orthorhombic BaMgS₂ (Pnma) by DFT-r2SCAN -> V/N 25.1 A^3/atom